Crystal; Symmetry; Functional; Onset of direct absorption at 1 per μm [eV]; Theoretical onset above band gap [eV]; Onset of direct absorption at 10 per μm [eV]; Direct absorption at 589 nm [per μm]; Efficiency of an ideal solar cell 0.5 μm thick by direct absorption [%]
monoclinic C11H14O3S2; P2_1; r2SCAN+rVV10 shifted to the HSE06 gap; 4.32; 0.08; 4.43; 0.00; 0.0